DFT results

When SrRhP in P213 is calculated with DFT-r2SCAN, the electronic DOS at the Fermi energy is 0.22 per eV per atom.
When Li2Pu2Br7 in P-1, no. 2 is calculated with DFT-HSE06, the calculated minimum direct energy gap is 0.69 eV.
When Y2Rh5AgB2 in P4/mbm, no. 127 is calculated with DFT-r2SCAN, the colour parameter L* is 78, the a* value is 4, the b* value is 6 and the chroma C* is 7.
We ran r2SCAN+rVV10 shifted to the HSE06 gap on C18H16Ge in C2/c, no. 15 and found that its zero-frequency electronic refractive index is 1.81, its electronic dielectric constant is 3.29, its RI at 589 nm is 1.88, its birefringence in the long-wavelength limit is 0.156, its optical birefringence at 589 nm is 0.185 and its reciprocal dispersive power is 17.
We ran r2SCAN+rVV10 on C7H4N2F2 in P-1, no. 2 and found that its mean atoms-in-molecules (AIM) basin volume for C is 9.4 Å^3, its mean atoms-in-molecules (AIM) basin volume for H is 5.5 Å^3, its mean atoms-in-molecules (AIM) basin volume for N is 20.0 Å^3 and its mean atoms-in-molecules (AIM) basin volume for F is 14.5 Å^3.
We ran r2SCAN+rVV10 shifted to the HSE06 gap on C12H12Cl3NO2 in P-1 and found that its n(589 nm) at 57° from the a axis is 0.00, its refractive index (589 nm, 25° from c) is 1.97 and its n(589 nm) at 36° from the a axis is 2.10.
When CsRb2ZnH5 in I4/mcm, no. 140 is calculated with DFT-r2SCAN, the ab-plane hole mass is 1.5 m_e and the m*_h,∥c is 0.57 m_e.
We ran DFT-r2SCAN on Y4Cu5Zn3 in Pm, no. 6 and found that its resistivity–mean free path product along the worst axis is 27.2 ×10⁻¹⁶ Ω m².
When Ba2PdCu3Sn4 in P-4m2, no. 115 is calculated with DFT-r2SCAN, the resistivity–mean free path product along the worst axis is 45.1 ×10⁻¹⁶ Ω m².
We ran DFT-r2SCAN on La5Ga2Sn in I4/mcm, no. 140 and found that its resistivity–mean free path product along the worst axis is 53.8 ×10⁻¹⁶ Ω m² and its charge-current spin polarization P_j is -8 %.
When Fr2NaGaP2 in Ibam, no. 72 is calculated with r2SCAN+rVV10, the density-of-states mass of conduction electrons is 0.24 m_e, the N_C (300 K) is 2.9e+18 per cm³, the splitting between the lowest and second-lowest conduction bands is 0.18 eV, the hole eff. mass is 1.4 m_e, the density of states effective mass of holes is 6.4 m_e and the effective density of states in the valence band at room temperature is 4e+20 per cm³.
We ran r2SCAN+rVV10 on CuCrTe4 in C2/m, no. 12 and found that its per-atom electron population of the occupied Cu(3d) states is 9.7, its copper 3d band centre (filled states only, Fermi level at zero) is -3.10 eV, its per-atom electron population of the occupied Cr(3d) states is 4.9, its chromium 3d band centre (filled states only, Fermi level at zero) is -2.20 eV, its per-atom electron population of the occupied Te(5s) states is 1.9 and its tellurium 5s band centre (filled states only, Fermi level at zero) is -11.45 eV.
We ran DFT-r2SCAN on Cu2MnTiS4 in I-42m, no. 121 and found that its critical temperature for antiferromagnetic order is 4.2 K, its mean-field estimate of the ordering temperature is 19 K, its Weiss temperature θ_W is -46 K and its width of the magnon spectrum is 2.2 meV.
When SrPd6Ga12 in R-3m, no. 166 is calculated with DFT-r2SCAN, the mean atoms-in-molecules (AIM) basin volume for Sr is 20.1 Å^3, the mean atoms-in-molecules (AIM) basin volume for Pd is 19.3 Å^3 and the mean atoms-in-molecules (AIM) basin volume for Ga is 16.0 Å^3.
We ran DFT-r2SCAN on ScRu3Ga4 in Pmma, no. 51 and found that its mean atoms-in-molecules (AIM) basin volume for Sc is 10.4 Å^3, its mean atoms-in-molecules (AIM) basin volume for Ru is 18.0 Å^3 and its mean atoms-in-molecules (AIM) basin volume for Ga is 13.1 Å^3.
We ran DFT-r2SCAN on BaCu4Ga2 in I4/mcm, no. 140 and found that its per-atom electron population of the occupied Ba(5p) states is 5.9, its barium 5p band centre (filled states only, Fermi level at zero) is -13.59 eV, its per-atom electron population of the occupied Cu(3d) states is 9.7, its copper 3d band centre (filled states only, Fermi level at zero) is -3.13 eV, its per-atom electron population of the occupied Ga(4s) states is 1.5 and its gallium 4s band centre (filled states only, Fermi level at zero) is -6.43 eV.